Calculated properties

FeNiPdPt (space group No. 47), +2% biaxial strain in the (001) plane by MACE-MPA-0 (machine-learned potential) -> volume 13.9 Å³/atom